DFT results

formula	system	functional	remark	infrared intensity (per cell, field normal to the surface) [km/mol]
α-cristobalite SiO2(101) surface with 4.9 single silanol groups per nm²	band of the bend of OH bonded to Si (mixed with the Si-O stretch of OH bonded to Si; motion of the slab's own bonds; the lower in wavenumber of 2 such; 2 modes per cell) at the reacting site after the step O-SiMe3* + MoO2Cl2 → O-MoO2Cl* + SiMe3Cl (earlier: SiMe3(NMe2) binds at O-H and loses NMe2 as HNMe2), simulation cell of 1.6 nm²	r²SCAN+rVV10	not checked against measurements; the product may have lower forms; less sure, as it couples to atoms that were held	54